DFT results

PBEsol gives RbIBr in Cm (remark: doubtful) a hole conductivity effective mass (directional harmonic mean) of 0.293 m₀. r2SCAN gives MgZn4S2Se3 in R3m a hole conductivity effective mass (directional harmonic mean) of 0.387 m₀. r2SCAN predicts that KMnBiCl6 (potassium manganese bismuth chloride) in P312 (remark: doubtful) has a hole conductivity effective mass (directional harmonic mean) of 3.736 m₀. r2SCAN+rVV10 predicts that Li2RbBrCl2 in Immm (remark: doubtful) has a hole conductivity effective mass (directional harmonic mean) of 1.460 m₀.